Computed values

formula & symmetry & system & theory & remark & mean electron mass [m_e] & observed \\
\hline
ZnIn2Se4 & I-4 & - & DFT-PBEsol & - & 0.10 & - \\
AlScIn$_{2}$N$_{4}$ & I-4m2, tetragonal & - & TPSS & - & 0.15 & - \\
antifluorite Li2Se & Fm-3m & +1.5% biaxial strain in the (001) plane, other dimensions held & DFT-PBEsol & - & 0.38 & - \\
Ga$_{2}$ScN$_{3}$ & I-4m2, tetragonal & - & DFT-PBEsol & - & 0.25 & - \\
stishovite (silica) & P4$_{2}$/mnm, tetragonal & -2.4% uniaxial strain along [110] & DFT-PBEsol & - & 0.44 & SiO2 (amorphous): electron mass = 0.5 m_e (film, tunnelling effective mass, thermally grown thin oxide, Fowler-Nordheim tunnelling) \\
Ruddlesden-Popper barium orthostannate & I4/mmm, tetragonal & -0.8% uniaxial strain along [001] & DFT-PBEsol & - & 0.39 & - \\
LiScS$_{2}$ & R-3m, rhombohedral & at 2 GPa & DFT (LDA) & - & 0.49 & - \\
AlB$_{2}$N$_{2}$P & I-4m2, tetragonal & -3.6% uniaxial strain along [100], other dimensions held & DFT-r2SCAN & - & 0.33 & - \\
Sc$_{3}$AlN$_{4}$ & I4/mmm, tetragonal & +0.5% biaxial strain in the (001) plane & DFT-PBEsol & doubtful: the gap is so narrow that the bands may be inverted & 0.21 & - \\
CaMg2Bi2 & P-3m1 & - & DFT-PBEsol & - & 0.04 & - \\
BeZnS2 & P-4m2 & - & DFT-r2SCAN & - & 0.41 & - \\
Al$_{4}$PAsSb$_{2}$ & I-42m, tetragonal & - & DFT-PBEsol & - & 0.17 & - \\
zinc-blende BP & F-43m & at 12 GPa & GFN1-xTB (tight binding) & - & 0.51 & BP (zincblende, F-43m) at ambient pressure: electron mass = 0.67 m_e (300 K) \\
GaAl$_{2}$N$_{3}$ & I4/mmm, tetragonal & +3% uniaxial strain along [100] & rev-vdW-DF2 & - & 0.35 & - \\
Na2LiSb & P63mc & - & BLYP+D3(BJ) & - & 0.13 & - \\
Na$_{3}$Li$_{3}$Sb$_{2}$ & P-6m2, hexagonal & - & DFT-PBEsol & - & 0.12 & - \\